h-boron nitride in P6₃/mmc, hexagonal, Re_B defect / HSE06 hybrid DFT / shortest Re–N separation, defect charge -1 1.96 Å / Δr(Re) from the lattice site, q = -1 1.38 Å / shortest Re–N separation, defect charge -2 2.01 Å / Δr(Re) from the lattice site, q = -2 1.48 Å
Al7 N8 Sc1 in Cm, monoclinic, Re_Sc defect, an ordered alloy / DD-RSH-CAM / shortest Re–N separation, defect charge +1 1.90 Å / Δr(Re) from the lattice site, q = +1 0.21 Å / shortest Re–N separation, defect charge 0 1.98 Å / Δr(Re) from the lattice site, q = 0 0.34 Å / shortest Re–N separation, defect charge -1 2.10 Å / Δr(Re) from the lattice site, q = -1 0.20 Å